Simulation summary

Si2H6(ad) + F(ad) → SiH3SiH2(ad) + HF(ad) on Si-terminated ZrSi2(021), axes chosen so that c < a < b; rev-vdW-DF2 (remark: not checked against measurements; a pose with a barely broken bond is lower); reaction energy E_rxn, non-interacting separate adsorbates 0.20 eV
the reaction Al(Me-amd)* → Al* + Me-amd* on Cu(111), Me-amd: N,N'-dimethylacetamidinate; rev-vdW-DF2 (remark: this method puts whole depositions too far uphill); reaction energy E_rxn, non-interacting separate adsorbates 1.45 eV
dissociation of adsorbed HCHO into adsorbed HCO and H on CO-precovered Mo(110) (12.5 CO per nm²), in-plane cell area 1.12 nm²; r²SCAN+rVV10//rev-vdW-DF2 (remark: not checked against measurements); reaction energy E_rxn, non-interacting separate adsorbates -0.58 eV
otherwise bare InAs(110), reaction H* + H* → H2(g) (recombinative desorption) at two bonded surface atoms (In-H and As-H), A = 1.57 nm² per surface cell; rev-vdW-DF2//r²SCAN+rVV10 (remark: not checked against measurements); reaction energy to the separated products -0.21 eV; reaction energy, final state = products on the surface before desorption -0.27 eV; desorption energy of the gaseous product 0.06 eV
the reaction N2H4* → 2 NH2* on Ru(0001) precovered with 1.3 chd per nm², 1.59 nm² cell, chd: 1,3-cyclohexadiene; optB88-vdW//rev-vdW-DF2 (remark: not checked against measurements; the search may have missed a lower arrangement of the layer); reaction energy E_rxn, non-interacting separate adsorbates -1.82 eV
elementary step CHCHCHCH* + * → CHCHCH* + CH* on Al-terminated Ni2Al3(10-11); RPBE//rev-vdW-DF2 (remark: not checked against measurements); reaction energy E_rxn, non-interacting separate adsorbates -1.26 eV
reaction Ir(cyclo[CH2CH2CHCHCH2CHCHCH])(MeCp)* → Ir(MeCp)* + cyclo[CH2CH2CHCHCH2CHCHCH]* on Ir(100); RPBE//rev-vdW-DF2 (remark: this method puts whole depositions too far uphill; an adsorbate's ring lies on the surface, and has nearly left its metal; close to its periodic image, so may depend on the cell's size); reaction energy E_rxn, non-interacting separate adsorbates -1.74 eV
dissociation of adsorbed Rh(C2H4) into Rh* and C2H4* on Rh(100); optB88-vdW//rev-vdW-DF2 (remark: this method puts whole depositions too far uphill); reaction energy E_rxn, non-interacting separate adsorbates 0.10 eV
the reaction SiH3Cl* → SiH2Cl* + H* on Si-terminated Mo3Si(110) precovered with 8.9 Cl per nm², 1.35 nm² cell; RPBE//rev-vdW-DF2 (remark: not checked against measurements); reaction energy E_rxn, non-interacting separate adsorbates 1.66 eV
hydroxylated α-cristobalite SiO2(101) (single silanols, 4.9 OH/nm²), reaction O-AlEt(OH)* + H2O → O-Al(OH)2* + C2H6 (co-reactant's ligand exchange; following O-H* + AlEt3 → O-AlEt2* + C2H6 and then O-AlEt2* + H2O → O-AlEt(OH)* + C2H6; the grafted Al is bonded to one O and one OH of the surface), in-plane supercell area of 1.63 nm²; RPBE//r²SCAN+rVV10 (remark: not checked against measurements); overall reaction energy ΔE (isolated reactants → isolated products) -1.58 eV; E(adsorbed products before desorption) − E(separated reactants) -1.41 eV; desorption energy of the gas-phase product -0.17 eV
bare NiO(100), etch step *OH + *OH → *O + H2O(g) (H2O forming from OH and a neighbouring OH; once the site has reacted with 2 HBr), 1.38 nm² cell; rev-vdW-DF2//r²SCAN+rVV10 (remark: not checked against measurements; no Hubbard U; the initial surface may have a lower form); ΔE_r for forming the adsorbed products, before they desorb 0.83 eV
HCN* → CN* + H* on the Al-terminated NiAl(100) surface; r²SCAN+rVV10//rev-vdW-DF2 (remark: not checked against measurements); reaction energy E_rxn, non-interacting separate adsorbates 0.14 eV
reaction ZrBr4* + AlH2* → AlH2Br* + ZrBr3* on D0₂₃-structured ZrAl3(110) with Al termination; optB88-vdW//rev-vdW-DF2 (remark: this method puts whole depositions too far uphill); reaction energy E_rxn, non-interacting separate adsorbates 0.21 eV
*CH3Cl → *CH3 + *Cl on the Hf/N-terminated HfN(100) facet; RPBE//rev-vdW-DF2 (remark: not checked against measurements); reaction energy E_rxn, non-interacting separate adsorbates -3.02 eV
amorphous Si2N2O with 1.7 NH2, 3.4 OH and 3.4 NH per nm², reaction NH2* + N2H4 → NHNH2* + NH3 (surface group's replacement), in-plane supercell area of 1.18 nm²; RPBE//r²SCAN+rVV10 (remark: not checked against measurements; its edge-sharing tetrahedra may be unusually reactive; one patch of a glass that a learned potential made); overall reaction energy ΔE (isolated reactants → isolated products) 0.13 eV; E(adsorbed products before desorption) − E(separated reactants) 0.04 eV; desorption energy of the gas-phase product 0.09 eV
reaction AlH2(acac)* → AlH(acac)* + H* on Al/Cu-terminated η2-CuAl(001) (axes b < c < a), acac: acetylacetonate; RPBE//rev-vdW-DF2 (remark: this method puts whole depositions too far uphill); reaction energy E_rxn, non-interacting separate adsorbates 0.01 eV
reaction SiH3CH3* → CH3* + SiH3* on Si-terminated CoSi2(111) whose surface already holds 1.8 PF3 per nm², in-plane cell area 1.12 nm²; r²SCAN+rVV10//rev-vdW-DF2 (remark: not checked against measurements); reaction energy E_rxn, non-interacting separate adsorbates -0.84 eV
the reaction Ti(CH3CH(CH3)O)3* → Ti(CH3CH(CH3)O)2* + CH3CH(CH3)O* on Si/Ti-terminated Ti5Si3(0001); optB88-vdW//rev-vdW-DF2 (remark: this method puts whole depositions too far uphill; the program warned about an electronic state); reaction energy E_rxn, non-interacting separate adsorbates -0.58 eV
amorphous TiO2, reaction Ti-O + CH3OH → Ti-OCH3 + H-O of one molecule with one Ti-O bond, at one 1.93 Å bond picked for a low product, with the attacked Ti bonded to 5 O, and the leaving O to 2 Ti at an angle of 155° to the bond; rev-vdW-DF2 on r²SCAN+rVV10 geometries (remark: the same calculation in r2SCAN+rVV10 missed its lab check on reaction energies; a learned potential made the glass; other bonds change too; the search is unsure in glasses with a metal; the attacked bond doesn't fully break; includes a lasting rearrangement of the glass); energy of the product minus that of the free molecule plus the empty glass 0.04 eV
reaction SiICH3* → CH3* + SiI* on Mo/Si-terminated tetragonal MoSi2(110); RPBE//rev-vdW-DF2 (remark: not checked against measurements); reaction energy E_rxn, non-interacting separate adsorbates 0.49 eV
SiI3OC(CH3)(CHC(CH3)(O))* → acac* + SiI3* over NiSi(010), Ni/Si termination, axes b < a < c, acac: acetylacetonate; r²SCAN+rVV10//rev-vdW-DF2 (remark: not checked against measurements; a lower, chelated state may have been missed; an adsorbate has partly split); reaction energy E_rxn, non-interacting separate adsorbates -1.64 eV
SiHCl3* → SiHCl2* + Cl* on Co/Si-terminated CoSi(100) with 2.6 acac per nm², 1.56 nm² cell, acac: acetylacetonate; r²SCAN+rVV10//rev-vdW-DF2 (remark: not checked against measurements; the slab's lower magnetic state isn't used); reaction energy E_rxn, non-interacting separate adsorbates -0.78 eV
H transfer from adsorbed SiH3CH3 to the surface, leaving adsorbed SiH2CH3, on Si-terminated C54-TiSi2(111) already bearing 3.7 N(CH3)2 per square nanometer, in-plane cell area 1.36 nm²; RPBE//rev-vdW-DF2 (remark: not checked against measurements); reaction energy E_rxn, non-interacting separate adsorbates 0.56 eV
the reaction CH3NCCH* → CH3N* + CHC* on Sc/Si-terminated ScSi(010) (axes c < a < b); optB88-vdW//rev-vdW-DF2 (remark: not checked against measurements); reaction energy E_rxn, non-interacting separate adsorbates 0.81 eV
reaction Ti(CH3CH(CH3)O)(NH3)* → Ti(CH3CH(CH3)OH)(NH2)* on N/Ti-terminated TiN(100); RPBE//rev-vdW-DF2 (remark: this method puts whole depositions too far uphill); reaction energy E_rxn, non-interacting separate adsorbates 0.72 eV
Si(001)-(2×1) with no spectator adsorbates around the reaction site, reaction SnH3* → SnH2* + H* (decomposition of an adsorbed fragment; the group's H moves to a surface Si atom that is three or more bonds from its site, and its Sn atom bonds to a surface Si atom that is two bonds from its site) at the two atoms of one dimer (Si-SnH3 and Si-H), A = 2.36 nm² per surface cell; r²SCAN+rVV10 (remark: not checked against measurements; a state with two lone dangling bonds may have a lower, spin-polarized form); reaction energy (negative = exothermic) -1.21 eV
reaction Ta((CH3)3CN)(N(CH3)2)(NH2)* → Ta((CH3)3CN)(HN(CH3)2)(NH)* on N-terminated ε-TaN(10-11); RPBE//rev-vdW-DF2 (remark: this method puts whole depositions too far uphill); reaction energy E_rxn, non-interacting separate adsorbates 0.04 eV
glassy Al3O3N, reaction Al-O + H2 → Al-H + H-O of one molecule with one Al-O bond, single reaction site picked for a low TS: breaking bond 1.9 Å, first shell of attacked Al 5 O, first shell of leaving O 3 Al, angles to the bond at leaving atom 122° and 145°; PBE0-D3(BJ) on r²SCAN+rVV10 geometries (remark: the same calculation in r2SCAN+rVV10 missed its lab check on reaction energies; a learned potential made the glass; the search is unsure in glasses with a metal; the molecule falls apart with no barrier); energy of the product minus that of the free molecule plus the empty glass 0.73 eV
Si3H8* → SiH3SiHSiH3* + H* over Ni-terminated δ-Ni2Si(100) (axes b < a < c) in the presence of 13.4 Si per nm², in-plane cell area 1.05 nm²; r²SCAN+rVV10//rev-vdW-DF2 (remark: not checked against measurements; the surface itself rearranges); reaction energy E_rxn, non-interacting separate adsorbates -1.97 eV
reaction MoH2(Cp)* → MoH(Cp)* + H* on Si-terminated Mo5Si3(110); RPBE//rev-vdW-DF2 (remark: this method puts whole depositions too far uphill); reaction energy E_rxn, non-interacting separate adsorbates -0.33 eV
reaction Al(iPr-amd)I2* → Al(iPr-amd)I* + I* on Al/Cu-terminated θ-CuAl2(101), iPr-amd: N,N'-diisopropylacetamidinate; rev-vdW-DF2 (remark: this method puts whole depositions too far uphill); reaction energy E_rxn, non-interacting separate adsorbates -0.44 eV
CH3C(CH2)O(ads) → CH3C(CH)O(ads) + H(ads) on the Pt(111) surface; r²SCAN+rVV10//rev-vdW-DF2 (remark: not checked against measurements); reaction energy E_rxn, non-interacting separate adsorbates -0.30 eV